Simulation summary

CHOH adsorbed on Ir(100) / r2SCAN+rVV10//rev-vdW-DF2 (remark: the same calculation in rev-vdW-DF2 missed its lab check) / formation energy (against CH4(g), H2O(g) and H2(g)) 0.66 eV
NbC (space group Fm-3m, No. 225), tensile loading in the [111] direction, uniaxial stress state / r2SCAN (remark: past the first instability in r2SCAN) / true tensile stress (at 27.5% tensile strain) 79.5 GPa / true tensile stress (at 30% tensile strain) 80.6 GPa / true tensile stress (at 32.5% tensile strain) 80.8 GPa / true tensile stress (at 35% tensile strain) 80.4 GPa / true tensile stress (at 37.5% tensile strain) 79.2 GPa / true tensile stress (at 40% tensile strain) 75.7 GPa
InGaZnO4 (space group P2/m, No. 10), fluorine–fluorine defect pair (F_O–F_i), with an ordered cation distribution, O site with local environment 2 Ga + 2 Zn, mean neighbour distance 1.99 Å, net spin moment 2 μB when the charge is +2 and 1 μB when it is +1, in a metastable geometry when it is +1 / HSE06 + one-dimensional multiphonon theory (remark: from an extrapolated curve; such values missed their lab check badly, and real capture can be far faster) / direct multiphonon capture cross-section at 300 K (hole capture at charge +1) 7.9e-22 cm² / direct multiphonon capture cross-section at 450 K (hole capture at charge +1) 2.1e-20 cm² / direct multiphonon capture coefficient at 300 K (hole capture at charge +1) 6.5e-15 cm³/s / activation energy of the capture cross-section near 300 K (hole capture at charge +1) 0.24 eV
α-cristobalite SiO2(101) surface with 4.9 single silanol groups per nm², band of the torsion of CH3 bonded to N (mixed with the skeletal bend at Hf bonded to three N and O; rock of CH3 bonded to N; 2 modes per cell) at the reacting site after the step Zn-O-H* + Hf(NMe2)4 → Zn-O-Hf(NMe2)3* + HNMe2 (earlier: ZnMe2 binds at O-H and loses Me as CH4, then H2O replaces the grafted group's Me with OH, releasing CH4), lateral cell size 1.6 nm² / PBEsol (remark: not checked against measurements; the product may have lower forms; rough, from few k-points) / infrared intensity (per cell, summed over both in-plane directions) 29 km/mol
ordered Hf0.5Zr0.5O2 (space group Pc, No. 7), silicon–silicon defect pair (Si_Hf–Si_Hf), polar orthorhombic phase, Hf and Zr in alternate (001) planes, charge +1, spin 1/2, about C1 symmetry, nucleus: Si with 4 O at 1.64 to 1.67 Å, part of the defect, 2.88 Å from the atom with the most spin / PBEsol on HSE06 geometries (remark: a lower, rearranged state exists) / net spin on the atom (in its Voronoi cell) -0.002 electrons
reaction CH3C(CH2)CH2* → CH2CCH2* + CH3* on Al/Cu-terminated η2-CuAl(001) (axes b < c < a) / harmonic transition-state theory on r2SCAN+rVV10//rev-vdW-DF2 (remark: the same calculation in rev-vdW-DF2 missed its lab check on barriers) / log10 of the forward rate constant in s⁻¹ (200 °C) -7.5 / log10 of the forward rate constant in s⁻¹ (300 °C) -3.9 / log10 of the forward rate constant in s⁻¹ (400 °C) -1.4 / log10 of the backward rate constant in s⁻¹ (300 °C, per site at unit coverages) -4.4
In-Zn-O in the amorphous phase (In:Zn at. ratio 2:1), In atom (bonded to 5 O; 3.97 Å from the defect) at two interstitial H from a split H2 (charge 0; as one H on metal and a hydroxyl; the metals nearest to either H are Zn at 1.8 Å, In at 2.0 Å, Zn at 2.5 Å, In at 2.6 Å and In at 2.6 Å) / r2SCAN (remark: such values missed their lab check, which had only other elements; a learned potential made the glass) / quadrupole coupling C_Q of ¹¹⁵In -96 MHz / field-gradient asymmetry η 0.75
surface reaction CH3CH2OH_ads → CH2CH2OH_ads + H_ads on Rh(111) with 3.0 × 10¹⁴ cm⁻² of preadsorbed CH2CHCH2, simulation cell of 1.01 nm² in the surface plane / rev-vdW-DF2 (remark: this method missed its lab check on clean surfaces' barriers) / activation barrier from the adsorbed reactant 0.88 eV / reverse activation barrier from the separately adsorbed products 0.67 eV
cleavage of the Si–O bond by HF in water for the Si(OH)F2-OSiH3 cluster model of SiO2, +1 explicit H2O, [etchant] = 1 M, associative route / r2SCAN-D4/SMD//B3LYP-D4 (remark: this method missed its lab check; a structure keeps a stray imaginary mode) / Gibbs energy of the fourth transition state relative to the separated reactants (Si-O breaks, 25 °C) 24.6 kJ/mol
Ga-Zn-O in the amorphous phase (Ga:Zn at. ratio 2:1), O atom (bonded to 2 Ga and 1 Zn; 2.77 Å from the defect) (the higher in coupling of 2 such) at interstitial H (charge -1; as H on metal; nearest metals Ga at 1.6 Å, Ga at 2.7 Å, Zn at 3.0 Å, Zn at 3.0 Å and Ga at 3.1 Å) / HSE06 on r2SCAN geometries (remark: such values missed their lab check; a learned potential made the glass; usually not the lowest form at this charge) / quadrupole coupling C_Q of ¹⁷O 5.87 MHz
near-interfacial O_i defect in an a-Al2O3/a-In3GaZn2O8 stack, 3.6 Å into the amorphous Al2O3 from interface 1, bonded to 1 Al + 1 In + 1 O at charge +1, bonded to 3 Al at charge -2 / r2SCAN (remark: one site in one model; not converged with the cell's size; its depth differs with its charge; the same calculation in HSE06 missed its lab check) / effective correlation energy U (charge 0) 0.80 eV
non-crystalline In–Ga–Zn oxide with [In]:[Ga]:[Zn] = 4:1:1, In atom (bonded to 5 O; 3.34 Å from the defect) at interstitial H (charge +1; as a hydroxyl; nearest metals Ga at 2.7 Å, Ga at 2.7 Å, In at 2.8 Å, In at 2.8 Å and In at 3.0 Å) / LAK on r2SCAN geometries (remark: such values missed their lab check, which had only other elements; a learned potential made the glass) / quadrupole coupling C_Q of ¹¹⁵In 274 MHz
non-crystalline In–Ga–Zn oxide with [In]:[Ga]:[Zn] = 2:3:1, O atom (bonded to 2 In, 1 Ga and 1 Zn at 2.01 to 2.19 Å), melt-quench model no. 6, without defects / HSE06 on r2SCAN geometries (remark: such values missed their lab check; a learned potential made the glass; the sign means little, as η is near 1) / quadrupole coupling C_Q of ¹⁷O 3.03 MHz
Ti substituting for one Si atom 5.4 Å below the Si-terminated (021) surface of TiSi2 in the C49 structure, cell axes ordered a < c < b / rev-vdW-DF2 (remark: the real surface would probably be partly covered by its own adatoms) / height of Ti above the clean surface's top atoms -5.71 Å / displacement of Ti from the lattice site 0.68 Å / distance from Ti to the nearest Si 2.63 Å / distance from Ti to the nearest Ti 2.65 Å / Bader charge of Ti 0.81 e / largest displacement of a host atom 0.34 Å
gaseous RhCl(OH), name: chloro(hydroxo)rhodium / binary-encounter-Bethe (BEB) theory on G0W0 levels//ωB97X-D3(BJ) (remark: not checked against measurements) / electron-impact ionization rate coefficient (Maxwellian electrons, kT = 2 eV) 3e-16 m³/s / electron-impact ionization rate coefficient (Maxwellian electrons, kT = 3 eV) 2.5e-15 m³/s / electron-impact ionization rate coefficient (Maxwellian electrons, kT = 5 eV) 1.6e-14 m³/s / electron-impact ionization rate coefficient (Maxwellian electrons, kT = 10 eV) 8.1e-14 m³/s
cubic diamond (C), tungsten at a substitutional site (W_C), charge state +1, S = 1/2, approximately D2d symmetry / HSE06 / net spin on all the C atoms 0.30 electrons / net spin on all the W atoms 0.70 electrons